Calculated properties

| Compound | Space group | System | Method | Remark | Minimum eigenvalue of ΔPij = Pij(saddle) − ⟨Pij(ground state)⟩, averaged over orientations, P being the elastic dipole tensor (positive for expansion) [eV] | Intermediate principal component of the activation elastic dipole, saddle point minus orientation-averaged ground state (positive if it expands the crystal) [eV] | Maximum eigenvalue of the elastic dipole difference P_saddle − ⟨Pgs⟩, with ⟨ ⟩ the average over orientations (positive = expansive) [eV] |
|---|---|---|---|---|---|---|---|
| α-alumina | R3̄c | interstitial gold (Auᵢ) diffusion, path: the lowest for long-range travel, charge +1 | r2SCAN meta-GGA | not checked against measurements | -10.1 | -1.0 | 10.7 |
| rutile GeO2 | P42/mnm | Cu migration by the interstitial mechanism, path: the lowest for long-range travel along one line, charge +1 | HSE06 hybrid DFT | a rival form or path lies close; not checked against measurements | -2.4 | 0.4 | 6.6 |